At the r²SCAN level, Fe4Sc3Ge4 [Immm] shows an average Bader volume of Sc of 11.3 Å^3, an average Bader volume of Fe of 14.0 Å^3 and an average Bader volume of Ge of 21.3 Å^3.
At the r²SCAN+U+rVV10 level, Cs2MgVCl6 [P-3m1] shows an average Bader volume of Cs of 36.6 Å^3, an average Bader volume of Mg of 5.3 Å^3, an average Bader volume of V of 11.1 Å^3 and an average Bader volume of Cl of 30.5 Å^3.